DFT results

r²SCAN+rVV10 predicts that a (114)-oriented scheelite-type MoCaO<sub>4</sub> surface has a γ<sub>surf</sub> of 0.83 J m-2. r²SCAN+rVV10 predicts that a (102)-oriented orthorhombic WTl<sub>2</sub>O<sub>4</sub> surface (No. 19) (remark: perhaps lowered by a distortion) has a γ<sub>surf</sub> of 0.35 J m-2. r²SCAN+rVV10 gives the (010) surface of (N2O)(SO2F2)3 (P1) a γ<sub>surf</sub> of 0.11 J m-2. DFT (r2SCAN) predicts that the (21-30) surface of Lu2ReRu3 (P63/mmc) has a γ<sub>surf</sub> of 2.36 J m-2. r²SCAN+rVV10 predicts that a (001)-oriented chalcopyrite SnZnP<sub>2</sub> surface (No. 122) has a γ<sub>surf</sub> of 1.00 J m-2. DFT (r2SCAN) gives a (013)-oriented orthorhombic NiTaP surface (No. 62) (treated as non-magnetic) a γ<sub>surf</sub> of 1.99 J m-2. DFT (r2SCAN) gives a (001)-oriented tetragonal Sr<sub>6</sub>AlZr<sub>2</sub>Ge<sub>2</sub>TaO<sub>18</sub> surface (No. 87) a γ<sub>surf</sub> of 1.23 J m-2. r²SCAN+rVV10 predicts that a (110)-oriented orthorhombic Al<sub>4</sub>As<sub>2</sub>S<sub>3</sub> surface (No. 36) has a γ<sub>surf</sub> of 0.69 J m-2. DFT (r2SCAN) gives a (011)-oriented monoclinic Ag<sub>3</sub>As<sub>2</sub>O<sub>7</sub> surface (No. 14) (remark: perhaps lowered by a distortion) a γ<sub>surf</sub> of 0.41 J m-2. DFT (r2SCAN) predicts that a (01-15)-oriented rhombohedral Ga<sub>2</sub>Ir<sub>5</sub>Sr<sub>2</sub> surface (No. 166) has a γ<sub>surf</sub> of 1.57 J m-2. DFT (r2SCAN) predicts that the (11-1) surface of Ag4MgCd8In3Se15I (Pm) has a γ<sub>surf</sub> of 0.37 J m-2. DFT (r2SCAN) predicts that a (10-14)-oriented rhombohedral LaBaS<sub>2</sub> surface (No. 166) has a γ<sub>surf</sub> of 0.52 J m-2.